{"compound": "gaseous WO2(OMe)2", "system": "name: dimethoxodioxotungsten", "method": "ωB97X-D3(BJ)", "zero-point energy [eV]": 2.470}
{"compound": "pyridine adsorbed on Ge(100)-(2×1), with one OH and one H on each dimer, and every OH on the same side of the row", "system": "molecularly adsorbed at 0.78 per nm²", "method": "rev-vdW-DF2//r2SCAN+rVV10", "remark": "not checked against measurements", "adsorption energy (negative if bound) [eV]": -0.67}
{"compound": "InGaZnO₄ (amorphous, low density, 5.53 g/cm³)", "system": "O atom (bonded to 2 Ga and 1 Zn; 2.95 Å from the defect) at an O vacancy holding two H (charge 0; as two H on metals; the missing O was bonded to 1 In and 2 Ga; nearest metals Ga at 1.6 Å, In at 2.2 Å, Ga at 2.5 Å, Zn at 2.9 Å and Ga at 3.6 Å)", "method": "DFT (r2SCAN)", "remark": "not checked against measurements; a learned potential made the glass; with the core hole its sign may differ", "initial-state O 1s binding-energy shift (relative to its element's mean in the defect-free film) [eV]": 0.32, "initial-state O 1s binding-energy shift (relative to the same atom without the defect) [eV]": 0.14}
{"compound": "amorphous multicomponent oxide with In, Ga and Zn cations in a mole ratio of 1:2:1", "system": "In atom (neighbours O at 2.12, 2.18, 2.20, 2.20, 2.21 and 2.30 Å; nearest metal Zn at 3.11 Å; 6.17 Å from the defect) at an O vacancy holding one H (charge 0; as H on metal; the missing O was bonded to 1 In and 2 Ga; nearest metals Ga at 1.9 Å, In at 2.1 Å, Ga at 2.6 Å, Zn at 2.7 Å and In at 3.3 Å)", "method": "LAK on r2SCAN geometries", "remark": "a learned potential made the glass; this form is never the stable one in HSE06", "net s spin on the atom (in its PAW sphere) [electrons]": 0.002, "net p spin on the atom (in its PAW sphere) [electrons]": 0.002, "net d spin on the atom (in its PAW sphere) [electrons]": 0.001}